At the rev-vdW-DF2 level, an isolated Ir adatom on the bare ZrN(100) surface (remark: the same calculation in r2SCAN+rVV10 missed its lab check on metal adatoms; the program warned about an electronic state) shows an atomic adsorption energy with respect to the isolated atom (negative means binding) of -5.809 eV. At the RPBE level, a Cr monomer on Pd(111) (remark: the same calculation in r2SCAN+rVV10 missed its lab check on metal adatoms; the slab's magnetism may be an artefact) shows an atomic adsorption energy with respect to the isolated atom (negative means binding) of -2.633 eV. At the rev-vdW-DF2 level, a single Hf atom adsorbed on monolayer WS2 (remark: the same calculation in r2SCAN+rVV10 missed its lab check on metal adatoms; the adatom is metastable, as it's lower once it enters or rearranges the surface; functionals disagree on its spin) shows an atomic adsorption energy with respect to the isolated atom (negative means binding) of -2.043 eV. According to r2SCAN+rVV10, a single Au adatom on Ta(110) under 1.5% of biaxial tension (remark: this method missed its lab check on metal adatoms) has an atomic adsorption energy with respect to the isolated atom (negative means binding) of -4.773 eV. According to PBEsol, an adsorbed Mo monomer on ML 1T-HfSe2 (remark: the same calculation in r2SCAN+rVV10 missed its lab check on metal adatoms) has an atomic adsorption energy with respect to the isolated atom (negative means binding) of -4.299 eV. According to r2SCAN+rVV10, a lone Co adatom on the Ag-alloyed Cu(100) surface, with Ag in 25% of top-layer sites (remark: this method missed its lab check on metal adatoms; the added element's arrangement is assumed) has an atomic adsorption energy with respect to the isolated atom (negative means binding) of -3.250 eV. According to r2SCAN+rVV10, an isolated S adatom on the bare NiAl(110) surface (remark: not checked against measurements) has an atomic adsorption energy with respect to the isolated atom (negative means binding) of -5.096 eV. According to PBEsol, one adsorbed Ta atom on a (111)-oriented Pt substrate compressed by 3% along both in-plane directions (remark: the same calculation in r2SCAN+rVV10 missed its lab check on metal adatoms) has an atomic adsorption energy with respect to the isolated atom (negative means binding) of -8.370 eV. At the rev-vdW-DF2 level, an adsorbed B monomer on ML 1T-SnS2 (remark: not checked against measurements) shows an atomic adsorption energy with respect to the isolated atom (negative means binding) of -5.598 eV. According to PBEsol, a Pb monomer on W(100) (remark: the same calculation in r2SCAN+rVV10 missed its lab check on metal adatoms) has an atomic adsorption energy with respect to the isolated atom (negative means binding) of -4.884 eV. At the rev-vdW-DF2 level, an isolated Sn adatom on NH-terminated TiN(111) (1 ML NH on the sites of the next N layer) (remark: the same calculation in r2SCAN+rVV10 missed its lab check on metal adatoms; an idealized termination) shows an atomic adsorption energy with respect to the isolated atom (negative means binding) of -2.551 eV. According to r2SCAN+rVV10, one adsorbed Mn atom on a (0001)-oriented Ti substrate compressed by 1.5% along both in-plane directions (remark: this method missed its lab check on metal adatoms; the adatom is metastable, as it's lower once it enters or rearranges the surface; functionals disagree on its spin) has an atomic adsorption energy with respect to the isolated atom (negative means binding) of -3.206 eV. At the RPBE level, an Au monomer on Ag(100) (remark: the same calculation in r2SCAN+rVV10 missed its lab check on metal adatoms) shows an atomic adsorption energy with respect to the isolated atom (negative means binding) of -2.321 eV. According to HSE06+D3(BJ)//r2SCAN+rVV10, an adsorbed Ru monomer on ML 1T-PtS2 (remark: the same calculation in r2SCAN+rVV10 missed its lab check on metal adatoms; the adatom is metastable, as it's lower once it enters or rearranges the surface; functionals disagree on its spin) has an atomic adsorption energy with respect to the isolated atom (negative means binding) of -2.845 eV. At the RPBE level, a lone Co adatom on the Cu-alloyed Ru(0001) surface, with Cu in 25% of top-layer sites (remark: the same calculation in r2SCAN+rVV10 missed its lab check on metal adatoms; the added element's arrangement is assumed) shows an atomic adsorption energy with respect to the isolated atom (negative means binding) of -3.639 eV. According to RPBE, a Fe monomer on Os(0001) (remark: the same calculation in r2SCAN+rVV10 missed its lab check on metal adatoms) has an atomic adsorption energy with respect to the isolated atom (negative means binding) of -4.030 eV.